Simulation summary

iPrOH adsorbed on bare GaN(10-10), coverage 1.01 per nm², intact
functional: r2SCAN+rVV10
remark: at best metastable, as a reacted form is lower in r2SCAN+rVV10
E_def,surf: 0.26 eV
adsorbate preparation energy: 0.29 eV
interaction energy of the strained adsorbate and surface in the distortion/interaction analysis: -2.37 eV
dispersion component of the adsorption energy from the nonlocal correlation functional: -0.32 eV